{"compound": "amorphous HfOF2", "system": "reaction Hf(HCOO)3* + F* + HCOOH(g) → Hf(HCOO)4* + HF(g) at a top Hf atom (originally bonded to 6 F), 1.39 nm² cell", "method": "rev-vdW-DF2//r2SCAN+rVV10", "remark": "not checked against measurements; one site of one small amorphous model", "ΔE of ligand uptake [eV]": 0.10}
{"compound": "RuHCl(CO)3 on the Al/Ru-terminated (110) surface of RuAl", "method": "rev-vdW-DF2", "longest intra-adsorbate Ru-C bond length [Å]": 2.49, "longest intra-adsorbate C-O bond length [Å]": 1.24, "d(Ru–O) in the adsorbate [Å]": 2.26, "d(Ru–Cl) in the adsorbate [Å]": 2.57, "d(Ru–H) in the adsorbate [Å]": 1.61}
{"compound": "SiCH3 adsorbed on Si-terminated IrSi(011) (axes b < a < c) precovered with 12.7 Si per nm²", "system": "A = 1.57 nm²", "method": "rev-vdW-DF2", "remark": "the surface itself rearranges", "shortest bond from adsorbate Si to surface Si [Å]": 2.33, "d(C–H) in the adsorbate [Å]": 1.10, "d(C–Si) in the adsorbate [Å]": 1.88}
{"compound": "monoclinic zirconium oxide", "space_group": "P21/c", "system": "Sc–Cl complex (Sc_Zr–Cl_O), charge -1, spin 1/2, on the O site with 3 Zr at a mean 2.09 Å, about C1 symmetry, nucleus: Zr with 7 O at 2.05 to 2.30 Å, 5.6 Å from the atom with the most spin", "method": "HSE", "remark": "not checked against measurements", "⁹¹Zr quadrupole coupling constant CQ [MHz]": -25.8, "asymmetry of the EFG tensor": 0.28}
{"compound": "single Cl atom adsorbed on a free-standing 2H-MoS2 monolayer at +4% biaxial strain", "method": "HSE", "remark": "such sites, shapes and spins missed their lab check", "vertical distance of Cl above the outermost atomic plane, charge 0 [Å]": 2.40, "Bader net charge on chlorine in charge state 0 [e]": -0.31, "overall spin moment when the charge is -1 [Bohr magnetons]": 0.0, "shortest Cl–S interatomic distance at charge -1 [Å]": 3.01, "vertical distance of Cl above the outermost atomic plane, charge -1 [Å]": 2.36, "Bader net charge on chlorine in charge state -1 [e]": -0.68}
{"compound": "amorphous In-Ga-Zn oxide (In:Ga:Zn = 1:3:6)", "system": "O atom (bonded to 2 Ga and 2 Zn; 3.00 Å from the defect) at an O vacancy holding one H (charge -1; as H on metal; the missing O was bonded to 1 In, 1 Ga and 2 Zn; nearest metals Zn at 1.9 Å, Zn at 2.0 Å, Ga at 2.0 Å, In at 2.2 Å and Zn at 2.8 Å)", "method": "LAK on r2SCAN geometries", "remark": "such values missed their lab check; a learned potential made the glass; it may ionize in a larger cell; metals trap two of the electrons, and in HSE06 such forms are almost never as stable as charge +1", "¹⁷O C_Q [MHz]": 3.68}
{"compound": "clean (010) face of orthorhombic NiSi (Pnma, shortest axis b)", "system": "C atom (bonded to H, 2 C and Co; one of 5 alike) of intact adsorbed CoCp2, coverage 0.89 × 10¹⁴ cm⁻²", "method": "r2SCAN+rVV10", "remark": "the thin slab distorts; the surface is metastable, as it has a lower form; partly dissociated, with a bond stretched by over 18%; a bond of the surface opens", "d_C-H [Å]": 1.08, "minimum bond distance r_min(C–C) [Å]": 1.41, "maximum bond distance r_max(C–C) [Å]": 1.42, "d_C-Co [Å]": 2.13, "vertical distance above the highest heavy atom of the adsorbate-free surface [Å]": 3.9}
{"compound": "monoclinic HfO2(-111) fluorinated to 18.3 F atoms/nm²", "system": "C atom (bonded to 3 H and S) of intact adsorbed MeSH, coverage 0.76 × 10¹⁴ cm⁻²", "method": "PBEsol ΔSCF on r2SCAN+rVV10 geometries", "remark": "its lab check passed, but had no case like this; the surface is metastable, as it has a lower form; a bond of the surface opens", "C 1s binding energy (referenced to the vacuum level of the adsorbate-free surface, calibrated to one measured line) [eV]": 291.47}
{"compound": "hexagonal carborundum (SiC)", "space_group": "P63mc", "system": "F substituting for C at the Si-core basal-plane 90° Shockley partial, 4H polytype, Burgers vector 1/3⟨1-100⟩, line along ⟨11-20⟩, glide plane (0001), core structure: glide set, with the single-period reconstruction, one defect per 12.3 Å of line", "method": "HSE06 on r2SCAN geometries", "remark": "the same calculation in r2SCAN missed its lab check in Si; the clean core has a lower form, which was corrected for", "binding energy to the dislocation in charge state +1 (positive = attractive) [eV]": 2.23, "binding energy to the dislocation in charge state 0 (positive = attractive) [eV]": 2.92, "binding energy to the dislocation in charge state -1 (positive = attractive) [eV]": 3.73}
{"compound": "GaSb (F-43m) with Y on 3.12% of the Ga sites (5.5×10²⁰ cm⁻³)", "system": "periodic array of neutral dopants, at the undoped r2SCAN+rVV10 lattice, site symmetry 3m, no spin-orbit coupling", "method": "TASK on r2SCAN geometries", "remark": "not checked against measurements; another form is close in energy, and other methods may prefer it", "shift of the valence band maximum on doping, referenced to the host atomic cores [eV]": 0.057, "Bloch spectral weight of the VB edge [%]": 94, "Y-projected weight of the valence-band edge [%]": 1.6, "ΔE_CBM (doped minus undoped, host cores aligned) [eV]": 0.069, "retained spectral weight at the conduction band minimum (CBM) [%]": 85, "Y-projected weight of the conduction-band edge [%]": 0.5}
{"compound": "adsorbate-free zinc-blende ZnS(110) surface", "system": "etch step SF4(g) → F (on 1 Zn) + SF3 (on 1 S and 1 Zn) (SF4 breaking its S-F bond), cell area 1.22 nm²", "method": "transition-state theory on r2SCAN+rVV10", "remark": "not checked against measurements", "log10 of the gas-surface reaction rate per open site in s⁻¹ at 1 Torr and 25 °C, gas phase as the initial state": -8.5, "log10 of the gas-surface reaction rate per open site in s⁻¹ at 1 Torr and 250 °C, gas phase as the initial state": -4.3, "log10 of the gas-surface reaction rate per open site in s⁻¹ at 1 Torr and 600 °C, gas phase as the initial state": -1.9, "log10(k/s⁻¹) from the adsorbed state at 25 °C": -8.2, "log10(k/s⁻¹) from the adsorbed state at 250 °C": 0.6, "log10(k/s⁻¹) from the adsorbed state at 600 °C": 5.3}
{"compound": "reaction SiH3CH3* → CH3* + SiH3* on Ni-terminated δ-Ni2Si(100) (axes b < a < c) precovered with 7.6 CH3 per nm²", "system": "A = 1.05 nm²", "method": "harmonic transition-state theory on optB88-vdW//rev-vdW-DF2", "remark": "the same calculation in rev-vdW-DF2 missed its lab check on clean surfaces' barriers; the layer rearranges into a higher form than its reference, and a lower one may exist; the search may have missed a lower arrangement of the layer; only an estimate, as no saddle converged", "decadic logarithm of the forward rate coefficient in s⁻¹ at 200 °C": -16.1, "decadic logarithm of the forward rate coefficient in s⁻¹ at 300 °C": -11.6, "decadic logarithm of the forward rate coefficient in s⁻¹ at 400 °C": -8.4, "log₁₀(k_−1/s⁻¹), reverse step, per site with θ = 1 for each reacting adsorbate, T = 300 °C": 4.8, "common logarithm of the reaction probability per surface collision from the gas phase at 300 °C, layer blocking not included": -23.7}
{"compound": "dissociation of adsorbed Si3H8 into adsorbed SiH3SiH2 and SiH3 on Si-terminated Mo3Si(110) with 8.9 preadsorbed Cl atoms per nm²", "system": "A = 1.35 nm²", "method": "harmonic transition-state theory on RPBE//rev-vdW-DF2", "remark": "the layer rearranges into a higher form than its reference, and a lower one may exist; DFT didn't follow the whole path", "log₁₀(k_−1/s⁻¹), reverse step, per site with θ = 1 for each reacting adsorbate, T = 300 °C": 4.8, "common logarithm of the reaction probability per surface collision from the gas phase at 300 °C, layer blocking not included": -43.3}
{"compound": "cubic ruthenium monosilicide (RuSi)", "space_group": "Pm-3m", "system": "vacancy-mediated Re diffusion, substituting for Si, as a complex with a vacant Si site", "method": "RPBE on r2SCAN geometries", "remark": "not checked against measurements; activation energies built on it missed their lab check", "migration energy for three-dimensional diffusion [eV]": 1.94, "maximum saddle-point energy of the dopant-moving jumps, with the lowest dopant–vacancy pair as zero [eV]": 1.94}
{"compound": "AlCl3(ads) on (Al,Ir)-terminated IrAl(110) with preadsorbed Al (3.9 nm⁻²)", "system": "A = 1.02 nm²", "method": "rev-vdW-DF2", "remark": "it may split as it lands", "work function change upon adsorption, ΔΦ [eV]": 1.08, "highest harmonic wavenumber of the adsorbate [cm-1]": 522}
{"compound": "α-cristobalite SiO2(101) with 4.9 single silanols per nm²", "system": "band of the Si-O stretch of O bonded to Hf and Si (mixed with the symmetric N-C stretch of CH3 bonded to N; the lower in wavenumber of 2 such; one mode per cell) at the reacting site after the step Hf-O-H* + SiH(NMe2)3 → Hf-O-SiH(NMe2)2* + HNMe2 (earlier: HfCl4 binds at O-H and loses Cl as HCl, then H2O replaces the grafted group's Cl with OH, releasing HCl (three times)), 1.6 nm² cell", "method": "rev-vdW-DF2", "remark": "not checked against measurements; the product may have lower forms", "infrared band strength per cell for out-of-plane polarisation [km/mol]": 190}
{"compound": "a-In–Ga–Zn–O with cation ratio In:Ga:Zn = 1:1:4", "system": "O atom (neighbours Ga at 1.82 Å (which has 4 O), Zn at 1.98 Å (4 O), Zn at 1.99 Å (4 O); 2.93 Å from the defect) at an O vacancy with one H 3.8 Å away (charge -1; as H on metal; the missing O was bonded to 1 In, 1 Ga and 2 Zn; the metals nearest to the vacant site are Zn at 1.6 Å, In at 1.6 Å, Zn at 2.1 Å, Zn at 2.4 Å and Ga at 2.9 Å)", "method": "r2SCAN ΔSCF", "remark": "not checked against measurements; a learned potential made the glass; it may ionize in a larger cell; metals trap two of the electrons, and in HSE06 such forms are almost never as stable as charge +1; without the cell's charged background, about 0.2 eV higher per unit of positive charge", "ΔEB(O 1s) with respect to the pristine-film O average [eV]": 0.19}
{"compound": "pristine tungsten (110) substrate", "system": "surface W atom (bonded to 10 W, and to N of the adsorbate; 0.2 Å above the adsorbate-free surface's top heavy atom; one of 3 alike) beside intact adsorbed Hf(NEtMe)4, coverage 0.67 × 10¹⁴ cm⁻²", "method": "RPBE ΔSCF on r2SCAN+rVV10 geometries", "remark": "its lab check passed, but had no case like this", "W 4f7/2 core-level binding energy relative to EF (calibrated against one experimental peak) [eV]": 31.29, "W 4f7/2 relative binding energy (substrate line set to zero) [eV]": -0.10}
{"compound": "tetragonal GaAlSb2", "space_group": "P-4m2", "system": "Ag at an interstitial site (Ag_i), alloy with ordered site occupancies", "method": "r2SCAN+rVV10", "remark": "the guest may have taken a host atom's site", "net atomic charge of Ag from Bader analysis, defect charge state -1 [e]": -0.17}
{"compound": "clean C54-TiSi2(001) slab", "system": "Cl atom (bonded to Ti of the surface; one of 2 alike) of reacted SOCl2 (split into S (on Si and Ti), O (on Si and Ti) and 2 × Cl (on Ti)), coverage 0.64 × 10¹⁴ cm⁻²", "method": "PBEsol ΔSCF on r2SCAN+rVV10 geometries", "remark": "not checked against measurements; the thin slab distorts; the surface is metastable, as it has a lower form; other products may be lower", "Cl 2p3/2 binding energy shift relative to Cl bonded to S in gas-phase SOCl2 (work function of the adsorbate-free surface added) [eV]": -4.56}
{"compound": "gallium(III) nitride (GaN)", "system": "Mn–Ca complex (Mn_Ga–Ca_Ga), charge -1, spin 2, about Cs symmetry, nucleus: Ga with 4 N at 1.92 to 1.96 Å, 3.21 Å from the atom with the most spin, mean of 2 alike", "method": "DD-PBE0 on HSE06 geometries", "remark": "the isotropic part lacks core polarization", "⁶⁹Ga isotropic hyperfine coupling [MHz]": 15.3, "anisotropic part (A∥ − a_iso)/2 of the ⁶⁹Ga hyperfine interaction [MHz]": 1.02}
{"compound": "bare Rh(111)", "system": "ordered monolayer of the carboxylic acid C11H5F17O2 (R-COOH → RCOO* + ½ H2, R = 1H,1H,2H,2H-perfluorodecyl), 2.3 molecules per nm², 1 per cell", "method": "optB88-vdW on rev-vdW-DF2 geometries", "remark": "this kind of calculation missed its lab check; such changes were mostly too negative; noisy by about 0.05 eV", "work function shift ΔΦ on coating [eV]": -0.61}
{"compound": "single Ga atom on free-standing ML 1H-WSe2 with an in-plane Se divacancy, both vacancies in the top face at adjacent sites", "system": "as adsorbed, incident from above, supercell with 79 atoms in the sheet", "method": "HSE06+rVV10 on r2SCAN+rVV10 geometries", "highest occupied level relative to vacuum on the atom side [eV]": -5.43, "ε_LUMO relative to E_vac on the atom's side [eV]": -4.46}
{"compound": "aluminium nitride (AlN)", "system": "Ti–S complex (Ti_Al–S_N), charge +1, spin 1/2, about Cs symmetry, nucleus: Al with 4 N at 1.86 to 1.94 Å, 2.76 Å from the atom with the most spin, mean of 2 alike", "method": "DD-PBE0 on HSE06 geometries", "remark": "the sign means little, as η is near 1", "quadrupole coupling constant CQ(²⁷Al) [MHz]": -4.71}